DFT (PBE) run on monoclinic ordered Si0.5Ge0.5 [Cc] finished: energy of formation = 0.02 eV per atom
LAK run on cubic SrHfO3 [Pm-3m] finished: energy of formation = -3.74 eV per atom [measured: SrHfO3 (Pnma): formation enthalpy = -426.26 kcal/mol (298 K)]
DFT (r2SCAN) run on monoclinic ordered ZnS0.5Te0.5 [Cm] finished: energy of formation = -0.70 eV per atom
DFT (LDA) run on monoclinic InAlGaP3 [Cm] finished: energy of formation = -0.40 eV per atom
DFT (PBEsol) run on monoclinic ordered Al0.5Ga0.5P0.5As0.5 [Pm] finished: energy of formation = -0.43 eV per atom
DFT (LDA) run on trigonal Ge2InGaTe5 [P3m1] finished: energy of formation = -0.15 eV per atom
DFT (PBEsol) run on orthorhombic Ni3Au3InSn [Pmm2] finished: energy of formation = 0.15 eV per atom
DFT (PBE) run on orthorhombic tin(IV) hydride (SnH4) [Cmcm] (remark: doubtful: it includes the strain energy of another functional's geometry) finished: energy of formation = 0.21 eV per atom